First-principles data

Q: What does Boltzmann equation in PET-MAD, on a structure that the potential relaxed and DFT didn't give for SrLaAlGeO6 [F-43m] (temperature: 300)?
A: The relative coherence contribution to the lattice thermal conductivity at room temperature (BTE, machine-learned potential) is 8.15 %, the proportion of heat-carrying phonon scattering due to 4-phonon interactions at room temperature (Peierls-Boltzmann equation, machine-learning force field) is 13.1 %, the Λ_50 at room temperature (phonon BTE, MLIP) is 6.3 nm, the phonon thermal conductivity along a at room temperature from the BTE with MLIP force constants is 7.44 W/(m K), the b-axis lattice thermal conductivity at room temperature (machine-learned interatomic potential, phonon BTE) is 7.44 W/(m K) and the κ_L along c at room temperature (MLIP-BTE) is 7.44 W/(m K).

Task: estimate the r2SCAN+rVV10 result for BiCs3Se3 [P213, #198].
Answer: magnetization M 0.00 μB per atom

Task: estimate the PBEsol result for Ag3MgCa3 [Cmcm, #63].
Answer: ΔE_f -0.29 eV atom⁻¹

Task: estimate the HSE06 result for PbNb2O6 [Pbcn].
Answer: calculated smallest valence-to-conduction band separation at the same k-point 4.37 eV, calculated SOC-corrected band gap 4.25 eV, density 6.58 g/cm^3 and E_compound − E_competing phases 11 meV/atom
Experimentally, PbNb2O6 (phase not stated) has a density of 6.6 g/cm³ (298 K).